Simulation summary

InTlCu₂Se₄ [I-4], superlattice with a 1 + 1 repeat by PBEsol => density of states within about 0.4 eV of the Fermi energy 0.161 states/eV per atom
Pt₃Al₃Ti₂ [R-3m], superlattice with a 1 + 1 repeat by rev-vdW-DF2 => volume 15.2 A^3/atom
NiRu [P4/nmm] by PBEsol+DMFT => long-time d-shell moment in the paramagnet (maximum over sites) 0.159 Bohr magnetons, largest equal-time local magnetic moment of any d shell 1.590 Bohr magnetons, quasiparticle mass renormalization 1.522
GaAlTeSSe [Cc], superlattice with a 1 + 1 repeat by HSE06 => ΔH_f -0.77 eV atom⁻¹
AlNiMg₂ [P6₃/mmc] by r²SCAN-L => density of states within about 0.4 eV of the Fermi energy 0.366 states/eV per atom
Pd₂YSiP [I4mm] by BLYP (remark: doubtful: it includes the strain energy of another functional's geometry) => ΔH_f -0.82 eV atom⁻¹
ScAgS₂ [I-42d] by PET-MAD-S 1.6 (machine-learned potential) => ΔH_f -1.32 eV atom⁻¹
HgIn₄SeTe₂ [P2/m] by PBEsol => calculated band gap E_g 0.00 eV
GaAl₂Co₂ [P-3m1] by PBEsol+DMFT => long-time d-shell moment in the paramagnet (maximum over sites) 0.187 Bohr magnetons, largest equal-time local magnetic moment of any d shell 1.355 Bohr magnetons, quasiparticle mass renormalization 1.353
GaHg₃Sr₂Ba₂ [Pm], superlattice with a 2 + 2 repeat by rMS-RPBEl (remark: doubtful: it includes the strain energy of another functional's geometry) => ΔH_f -0.48 eV atom⁻¹
Nb5Pd [P4/mmm] by PBEsol => optical constant n at 193 nm 0.806, extinction coefficient κ (λ = 193 nm) 2.628
CrMn [P4/nmm], superlattice with a 2 + 2 repeat by MEAM (force field) => volume 12.2 A^3/atom